DFT results

[r2SCAN with spin–orbit coupling + Boltzmann transport with a constant relaxation time] hexagonal Al3Pd2La (P6/mmm), r2SCAN structure (remark: the same calculation in r2SCAN missed its lab check on Hall coefficients for a constant mean free path): ordinary Hall effect (OHE) coefficient in a weak a-axis magnetic field at 295 K (negative for electrons) = 0.182 ×10⁻¹⁰ m³/C, initial slope dρ_H/dB of the ordinary Hall resistivity at 295 K for B ∥ c (negative if electron-like) = 1.09 ×10⁻¹⁰ m³/C, ordinary ⟨RH⟩ (295 K, B → 0, orientation average) = 0.485 ×10⁻¹⁰ m³/C
[B3LYP-D4/C-PCM] the aqueous cleavage of the Si-Si bond of Si(SiH3)F2-SiH3 (a cluster model of silicon) by HF, 2 further explicit waters, etchant at 1 mol/L, associative path (remark: this method missed its lab check): ΔG at 25 °C from the lower to the upper of the two points defining the ωB97M-V barrier = 115.9 kJ/mol
[GGA-PBEsol] C at the Σ11 STGB (boundary plane (113), tilt axis [1-10]) in fcc Rh, 1.19 solute atoms per nm² (remark: the same calculation in r2SCAN missed its lab check): ΔE_seg of the lowest-energy segregation site vs. the most stable bulk Rh site (negative = favourable) = -0.42 eV
[r²SCAN] amorphous InGaZnO4 cooled from the melt at 3 K/ps, O atom (bonded to 1 In, 1 Ga and 2 Zn; 2.89 Å from the defect) at an O vacancy holding one H (charge +1; as H on metal; the missing O was bonded to 2 Ga and 1 Zn; nearest metals Ga at 1.7 Å, Zn at 1.8 Å, Ga at 2.1 Å, Zn at 3.6 Å and In at 3.6 Å) (remark: such values missed their lab check; a learned potential made the glass; includes a lasting rearrangement of the glass): ¹⁷O quadrupolar coupling constant C_Q = -1.72 MHz, EFG tensor asymmetry = 0.50
[dielectric-dependent range-separated hybrid r2SCAN] vacancy of S beside a vacancy of S in the same plane in free-standing monolayer MoSSe (Janus 2H): q at EF = E_VBM + Eg/2 = 0.00 e, upper limit of the stable charge-state range = 1 e, lowest accessible stable charge state q = -1 e
[rev-vdW-DF2] H-H bond scission in adsorbed H2 to give 2 H* on Mo(110) precovered by 5.3 Cl nm⁻², 1.12 nm² cell (remark: not checked against measurements): ΔrE for separately adsorbed species = -1.01 eV
[ωB97X-D3(BJ)] gaseous PHF, name: fluorohydridophosphorus: harm. freq. (mode 1/3, ascending) = 844 cm⁻¹, harm. freq. (mode 2/3, ascending) = 984 cm⁻¹, harm. freq. (mode 3/3, ascending) = 2378 cm⁻¹
[RPBE] the fcc Al(111) / 4 atomic planes of bcc Ta(110) / fcc Al(111) junction, listed from the bottom up, matched at 6:5:6 surface cells, strained by up to 3.1%, each crystal's close-packed rows turned from the last one's by 19° then 19°, the two leads twinned (remark: the same calculation in r2SCAN missed its lab check; an idealized interface): interfacial adhesion energy between the Ta and the upper Al = 2.96 J m⁻²
[transition-state theory on rev-vdW-DF2//r2SCAN+rVV10] amorphous HfO2 with 6.7 OH per nm², reaction OH* + tBuCOOH → O2CtBu* + H2O (tBuCOOH = pivalic acid), 1.19 nm² cell, gas at 10 Pa (remark: this method missed its lab check on sticking probabilities; an upper limit; no saddle was found; one patch of a glass that a learned potential made; other bonds change too; with estimated vibrations): log10 of the net rate per site in s⁻¹ at 150 °C, for this reaction in the absence of competing ones = 4.4, log10 of the net rate per site in s⁻¹ at 250 °C, for this reaction in the absence of competing ones = 4.4, log10 of the net rate per site in s⁻¹ at 350 °C, for this reaction in the absence of competing ones = 4.3, log10 of the net rate per site in s⁻¹ at 450 °C, for this reaction in the absence of competing ones = 4.2
[HSE06-D3//r2SCAN+rVV10] C2H2 adsorbed on Cl-terminated Si(100)-(2×1) with one Cl per dimer atom, coverage 0.85 per nm², reacted: C2H2Cl (with Cl from the surface, on Si) (remark: not checked against measurements; other products may be lower): adsorption energy of the reacted state relative to the gas-phase molecule (negative if exothermic) = -1.00 eV
[r2SCAN+rVV10 on rescaled rev-vdW-DF2 geometries] Zn in place of one Si atom in the top plane of the Si-terminated IrSi(011) surface, axes b < a < c (remark: the same calculation in rev-vdW-DF2 missed its lab check on pure metals): substitution energy E_sub (Zn on the Si site, elemental solid reference states) = 0.94 eV, segregation energy ΔE_seg referenced to a like site 4.5 Å beneath the surface (negative values favour this site) = -0.81 eV
[scalar-relativistic ωB97M-V] free pair of neutral calcium and tantalum atoms, lowest electronic state found, head-on collision, by centre-of-mass energy (remark: not checked against measurements; lacks spin-orbit coupling, which matters here): minimum interatomic separation R_min in a collision at 1 eV = 2.261 Å, minimum interatomic separation R_min in a collision at 3 eV = 1.956 Å, minimum interatomic separation R_min in a collision at 10 eV = 1.637 Å, minimum interatomic separation R_min in a collision at 30 eV = 1.371 Å, minimum interatomic separation R_min in a collision at 100 eV = 1.081 Å
[GGA-PBEsol] cubic Cu (Fm-3m), adsorbed atomic H on the (100) surface, unreconstructed, with the step along [011], on the vicinal (9 -1 1) surface with terraces 11.4 Å wide, one H per 7.6 Å of step, with H in the terrace's middle, bonded to 4 Cu of the terrace: height relative to the unrelaxed terrace = 0.53 Å, minimum H-Cu distance = 1.85 Å
[a collision-limit estimate on r2SCAN-D4//PBE0-D3(BJ)] gas-phase reaction MoFCl5 → MoCl5 + F (remark: not checked against measurements): upper-limit estimate of log10(k∞ / s⁻¹) at T = 200 °C = -17.5, upper-limit estimate of log10(k∞ / s⁻¹) at T = 300 °C = -11.4, upper-limit estimate of log10(k∞ / s⁻¹) at T = 400 °C = -7.1
[r2SCAN ΔSCF on r2SCAN+rVV10 geometries] clean (0001) surface of ruthenium, C atom (bonded to H and 2 C; one of 2 alike) of intact adsorbed Mo(C6H6)2, coverage 0.99 per nm² (remark: its lab check passed, but had no case like this; partly dissociated, with a bond stretched by over 18%; at best metastable, as a reacted form is lower): EB(C 1s) (EF = 0, calibrated to one experimental line) = 284.32 eV
[HSE] polar orthorhombic (Pca21) ZrO2 with La on 3.12% of the cation sites and F on 1.56% of the anion sites, stress-free, one quasi-random Zr31LaO63F cell (remark: not checked against measurements): Hill bulk modulus, BH = 201 GPa, Hill average of the shear modulus, μH = 104 GPa
[r²SCAN] interstitial H near the interfaces of SiO2 on 4H-SiC(0001) and (000-1), 1.5 Å into the amorphous SiO2 from interface 2, the C face, (000-1), of 4H-SiC against SiO2, bonded to 2 O at charge +1, bonded to 1 O at charge -1 (remark: one site in one model; includes a wider rearrangement of the stack; the H stays a proton, with its electrons on the stack's own atoms; not converged with the cell's size; its depth differs with its charge; the same calculation in HSE06 missed its lab check): ε(+1/-1) − E_VBM, 4H-SiC = 1.24 eV
[HSE06 on r2SCAN+rVV10 geometries] monoclinic (P21/c) Hf0.5Zr0.5O2 with Mg on 3.12% of the cation sites and compensating vacancies on 1.56% of the O sites, clamped to the polar phase's (001) plane at +2% biaxial strain, in its own lowest orientation, one quasi-random Zr16Hf15MgO63 cell (remark: not checked against measurements): relative energy with respect to the ferroelectric Pca2_1 film = -94.7 meV per formula unit
[scalar-relativistic LDA] an isolated pair of neutral Ca and Ir atoms, lowest electronic state found, head-on collision, by centre-of-mass energy (remark: not checked against measurements): minimum interatomic separation R_min in a collision at 300 eV = 0.843 Å, minimum interatomic separation R_min in a collision at 1000 eV = 0.621 Å, minimum interatomic separation R_min in a collision at 3000 eV = 0.4415 Å
[scalar-relativistic PBE0] free pair of neutral rhodium and silver atoms, lowest electronic state found, classical scattering by the repulsive part of the potential, by centre-of-mass energy (remark: not checked against measurements): momentum transfer cross-section σmt at a collision energy of 100 eV = 4.97 Å², momentum transfer cross-section σmt at a collision energy of 300 eV = 3.19 Å², momentum transfer cross-section σmt at a collision energy of 1000 eV = 1.83 Å², momentum transfer cross-section σmt at a collision energy of 3000 eV = 1.02 Å²
[r2SCAN on r2SCAN+rVV10 geometries] dried amorphous SiO2, with strained, exposed Si and 1.4 free OH per nm², Cl atom (in AlCl2; bonded to Al) of reacted AlCl3 (split into AlCl2 (on O) and Cl (on Si)), coverage 0.69 per nm² (remark: one small patch, and a learned potential made the glass; the surface is metastable, as it has a lower form; other products may be lower): ground-state QTAIM charge of Cl = -0.80 e, Bader charge of Cl with the core hole (hole charge included) = 0.03 e, number of electrons gained by the adsorbate on core-hole formation from Bader analysis, which overestimates the charge transfer = 0.14
[r2SCAN with HSE06 band edges] zinc-blende AlP (F-43m), interstitial Ta, in the growth that favours it most, with chemical potentials relative to the elements of -0.79 eV for Ta (remark: a lower state may be missing; the defect may not keep this charge in a larger cell; an unsure finite-size correction; not checked against measurements): formation energy at the VBM for charge state +4 = 1.73 eV
[ωB97M-V//ωB97X-D3(BJ)] bimolecular gas-phase addition step NH3 + MoO2Br2 → Mo(NH2O)(OH)Br2 (remark: not checked against measurements): 298 K reaction enthalpy = 157.8 kJ/mol, reaction Gibbs free energy (T = 100 °C, p = 1 bar) = 206.4 kJ/mol, reaction Gibbs free energy (T = 200 °C, p = 1 bar) = 219.8 kJ/mol, reaction Gibbs free energy (T = 300 °C, p = 1 bar) = 233.1 kJ/mol, reaction Gibbs free energy (T = 400 °C, p = 1 bar) = 246.3 kJ/mol
[ωB97M-V//ωB97X-D3(BJ)] gaseous MoCl4(PMe3)2, name: tetrachlorobis(trimethylphosphine)molybdenum: Mo 4d weight in the hole orbital created by vertical ionization = 68 %, Cl 3p weight in the hole orbital created by vertical ionization = 27 %, hole-orbital RMS radius (vertical ionisation) = 1.7 Å